When the reaction O-H* + HfCl4 → O-HfCl3* + HCl at a full inhibitor layer of trimethoxy(propyl)silane (bound by Si(nPr)(OMe)3 + H* → SiC5H13O2* + CH4O; 2.8 per nm²) on amorphous SiO2 with 4.1 OH per nm² (1.45 nm² cell) is calculated with HSE06-D3(BJ)//r2SCAN+rVV10 (remark: not checked against measurements; one patch of a glass that a learned potential made; the separated products may be too high; the slab has a lower form), the reaction energy from the separated reactants to the separated products is 0.52 eV.